The reaction H* + H* → H2(g) (recombinative desorption) at neighbouring atoms of two dimers in one row (Ge-H and Ge-H) on otherwise bare Ge(001)-2×1 with one B atom paired with the first atom in its dimer (2.56 nm² supercell) was studied in transition-state theory on rev-vdW-DF2//r²SCAN+rVV10 (remark: r2SCAN+rVV10 missed its lab check on barriers), where its log10 of the rate constant of crossing the barrier in s⁻¹ (300 °C) equals 2.7, its log10 of the rate constant of crossing the barrier in s⁻¹ (400 °C) equals 4.3 and its log10 of the rate constant of crossing the barrier in s⁻¹ (500 °C) equals 5.5.

An O atom (bonded to 1 In, 1 Ga and 2 Zn; 3.27 Å from the defect) at an O vacancy holding one H (charge +1; as H on metal; the missing O was bonded to 1 In, 1 Ga and 1 Zn; nearest metals Ga at 1.8 Å, In at 2.3 Å, Zn at 2.6 Å, Ga at 3.3 Å and Zn at 3.5 Å) in amorphous In-Ga-Zn oxide (In:Ga:Zn = 2:1:1) was studied in DFT-r2SCAN (remark: not checked against measurements; a learned potential made the glass; without the cell's charged background, about 0.2 eV higher per unit of positive charge; with the core hole its sign may differ), where its initial-state O 1s binding-energy shift (relative to its element's mean in the defect-free film) equals 0.14 eV and its initial-state O 1s binding-energy shift (relative to the same atom without the defect) equals 0.22 eV.

Within ωB97M-V//ωB97X-D3(BJ), the gas-phase dissociation Hf(NMe2)(OH)2 → Hf(OH)2 + NMe2 (remark: not checked against measurements) is found to have a bond dissociation energy at 0 K of 3.65 eV.

Within r²SCAN-D4//ωB97X-D3(BJ), the gas-phase dissociation MoO2Cl2(AsH3) → MoO2Cl2 + AsH3 (remark: not checked against measurements) is found to have a bond dissociation energy at 0 K of 0.02 eV.

CH3CH2C* → CH3CHC* + H* on Ru(10-11) was studied in harmonic transition-state theory on optB88-vdW//rev-vdW-DF2 (remark: the same calculation in rev-vdW-DF2 missed its lab check on barriers), where its log10 of the forward rate constant in s⁻¹ (200 °C) equals 7.8, its log10 of the forward rate constant in s⁻¹ (300 °C) equals 8.7, its log10 of the forward rate constant in s⁻¹ (400 °C) equals 9.3 and its log10 of the backward rate constant in s⁻¹ (300 °C, per site at unit coverages) equals 8.2.

Within scalar-relativistic PBE0, the isolated neutral Sb–Xe diatomic system (CM-frame energies, classical scattering off the repulsive wall of the lowest electronic state found) (remark: not checked against measurements) is found to have a momentum-transfer cross section (at 100 eV) of 6.21 Å², a momentum-transfer cross section (at 300 eV) of 3.86 Å², a momentum-transfer cross section (at 1000 eV) of 2.16 Å² and a momentum-transfer cross section (at 3000 eV) of 1.14 Å².

the reaction Hhfac* → hfac* + H* on Ir(211) (Hhfac: hexafluoroacetylacetone (enol), hfac: hexafluoroacetylacetonate) was studied in rev-vdW-DF2, where its O-H distance in the transition state (breaking bond) equals 1.47 Å, its magnitude of the transition state's imaginary frequency (rigid slab) equals 932 cm-1, its net Bader charge on the adsorbate in the transition state equals -0.90 e and its zero-point correction to the forward barrier equals -0.20 eV.

an extra Ni atom in amorphous CaMgSi2O6 (charge +1, mean over cells) was studied in r²SCAN+rVV10 on r²SCAN geometries (remark: not checked against measurements; a learned potential made the glass), where its barrier to migrate 10 Å from its lowest site equals 1.34 eV.

The reaction SiHCl3(g) → SiHCl2* + Cl* (dissociative adsorption) at the two atoms of one dimer (bare Si and bare Si) on H-passivated Si(001)-2×1, except at the reaction site, with a single Ge atom in the closest non-bonded top-layer site of the same type (2.36 nm² supercell) was studied in rev-vdW-DF2//r²SCAN+rVV10 (remark: not checked against measurements), where its adsorption energy before reaction (negative if bound) equals -0.38 eV and its reaction energy (from the separated reactants to the product) equals -2.27 eV.

Within r²SCAN+rVV10, Lu-doped wurtzite GaN with Lu on 8.33% of cation sites (Ga44Lu4N48 SQS (one configuration), (0001) film strained biaxially by -1%, homogeneous +P to -P or reverse switching through the layered hexagonal structure) (remark: this method missed its lab check; real films switch at far lower fields) is found to have an intrinsic coercive field from the path's steepest slope (forward) of 44.8 MV/cm and an intrinsic coercive field from the path's steepest slope (backward) of 44.9 MV/cm.

Within a mean-field microkinetic model on rev-vdW-DF2 (worse than guessing on published processes), thermal atomic layer deposition of Rh on Rh(111) using [RhCl(CO)2]2, O2 and NH3, pulsed in that order (doses: 10 Pa for 2 s then 100 Pa for 10 s then 100 Pa for 10 s, with 5 s purges) (remark: this model missed its lab check; depends on steps whose barriers are unknown; the model has no sink for the precursor's carbon, so any that stays limits growth; no sign that the precursor is stable; the film may be impure; by-products leave only because the model's crowding weakens their binding) is found to have a highest temperature of the ALD window (scanned from 50 to 400 °C) of 275 °C.

Within binary-encounter-Bethe (BEB) theory on Hartree-Fock orbitals with an ωB97M-V threshold, gaseous Ni(CO)3(thf) (name: tricarbonyl(tetrahydrofuran)nickel) (remark: not checked against measurements; its ionization threshold is unsure; Hartree-Fock's electronic state may differ from DFT's) is found to have an electron-impact ionization rate coefficient (Maxwellian electrons, kT = 2 eV) of 3.9e-16 m³/s, an electron-impact ionization rate coefficient (Maxwellian electrons, kT = 3 eV) of 2.8e-15 m³/s, an electron-impact ionization rate coefficient (Maxwellian electrons, kT = 5 eV) of 1.9e-14 m³/s and an electron-impact ionization rate coefficient (Maxwellian electrons, kT = 10 eV) of 1.1e-13 m³/s.